Computed values

| Crystal | Symmetry | Method | Unit-cell edge length a [angstrom] | c [angstrom] |
|---|---|---|---|---|
| ZrMn₆GaGe₅ | P6̄m2, No. 187 | r2SCAN | 5.096 | 8.211 |